[ωB97X-D3(BJ)] gas-phase reaction of the precursor Ir(hfac)(CO) with the co-reactant CH3CH2I, giving Ir(C2H5)(hfac)I(CO) by oxidative addition, hfac: hexafluoroacetylacetonate: d(C–I) of the broken bond in the product = 3.44 Å, Mayer bond order (MBO) of the cleaved C–I bond in the product = 0.04, Ir-C distance in the product (new bond) = 2.06 Å, Mayer bond index for the Ir-C bond formed in the product = 0.98, Ir-I distance in the product (new bond) = 2.57 Å, Mayer bond index for the Ir-I bond formed in the product = 0.95